With r2SCAN+rVV10, we obtain for the (302) surface plane of pyrite-type magnesium ditelluride (space group Pa-3) a surface energy of 0.6 J/m2.

Calculations on the (100) surface of Y3InC (space group Pm-3m) with DFT (r2SCAN) yield a surface energy of 1.2 J/m2.

Calculations on the (114) surface plane of AgGa3As2Te2 (space group P-4m2) with r2SCAN+rVV10 yield a surface energy of 0.6 J/m2.

Calculations on the (015) surface plane of FeIr2 (space group Immm) with DFT (r2SCAN) yield a surface energy of 2.4 J/m2.

Calculations on the (221) surface plane of CsHg3Bi (space group Cmcm) with r2SCAN+rVV10 (remark: perhaps lowered by a distortion) yield a surface energy of 0.4 J/m2.

Calculations on the (110) surface plane of TiSnO4 (space group Cmm2) with DFT (r2SCAN) yield a surface energy of 1.2 J/m2.

With DFT (r2SCAN), we obtain for the (110) surface plane of BiRu2O7 (space group I2_12_12_1) a surface energy of 0.2 J/m2.

With DFT-PBEsol, we obtain for the (10-11) surface plane of hexagonal magnesium diboride a surface energy of 2.0 J/m2.

With DFT (r2SCAN), we obtain for the (310) surface plane of hafnium (Hf) (space group Im-3m) (remark: perhaps lowered by a distortion) a surface energy of 1.7 J/m2.

With DFT (r2SCAN), we obtain for the (11-3) surface plane of CaLaMgTaO6 (space group P2_1) a surface energy of 1.4 J/m2.

With DFT (r2SCAN), we obtain for the (103) surface plane of YWN2 (space group Pnma) a surface energy of 1.9 J/m2.

Calculations on the (001) surface of SrCaTi2O6 (space group Cmcm) with DFT (r2SCAN) yield a surface energy of 1.2 J/m2.

Calculations on the (-111) surface of LiNb2O5 (space group P1) with DFT (r2SCAN) (remark: may be polar) yield a surface energy of 1.0 J/m2.

Calculations on the (010) surface of CaIrSn2 (space group Cmcm) with r2SCAN+rVV10 yield a surface energy of 0.9 J/m2.

With r2SCAN+rVV10, we obtain for the (20-1) surface plane of Zn2Sn2As3P (space group C2) a surface energy of 0.8 J/m2.

Calculations on the (210) surface plane of Tm5Rh4Ge10 (space group P4/mbm) with DFT (r2SCAN) yield a surface energy of 1.4 J/m2.